DFT results

Formula; Space group; Case; Theory; Theoretical energy band gap [eV]
Cs2ScLuS4; P-3m1; -; HSE12; 3.2
RuBiSe; P21/c; -; optB88-vdW; 0.4
InGa3P3Sb; P3m1; -; DFT-HSE06; 0.3
K2InLiTeSe; I212121; -; DFT-HSE06; 0.6
Al3GaP2As2; Amm2; -0.8% uniaxial strain along [100]; HISS; 2.1
Pt4S3Se5; P3m1; (0001) biaxial strain, ε = +3%; LDA (VWN); 0.0
In3AsSb2; I-4m2; -; DFT-PBEsol; 0.0
Cd6Te5Se; Cm; -; TPSSh; 1.3
Ru2HfSi; P4/mmm; -; DFT-r2SCAN; 0.0
Al2PAs; P3m1; -; DFT-HSE06; 2.4
Cu3RhAl4; Im-3m; -; HISS; 0.0
Al2WMo; P4mm; -; HSEsol; 0.0
LuPtGe3; I4mm; -; DFT-r2SCAN; 0.0
MoW2N3; R32; -; HSE12s; 0.0
CdSnS; P21/m; -; DFT-HSE06; 0.0
Ag2GaScS4; I-4; -; DFT-HSE06; 3.0